Calculated properties

With r2SCAN+rVV10, we obtain for P63mc CdSe(10-10) on I4/mmm Ba2ZnN2(101) a separation work of 1.19 J/m2, a shortest nearest-neighbour distance across the interface of 2.23 Å and an interface dipole of 3.79 eV.
Calculations on rhombohedral Sb (0001)/hexagonal La (0001) with r2SCAN+rVV10 yield a separation work of 1.43 J/m2, a shortest nearest-neighbour distance across the interface of 3.04 Å and a contact potential difference Φ(film) − Φ(substrate) of 0.935 eV.
With r2SCAN+rVV10, we obtain for hexagonal WS2 (0001)/cubic Rb2O (111) a separation work of 0.360 J/m2, a shortest nearest-neighbour distance across the interface of 3.32 Å and an interface dipole of 2.63 eV.
With r2SCAN+rVV10, we obtain for orthorhombic Mo2C (101)/hexagonal Ru (0001), fit 3 a separation work of 4.50 J/m2, a shortest nearest-neighbour distance across the interface of 2.07 Å and a contact potential difference Φ(film) − Φ(substrate) of -0.840 eV.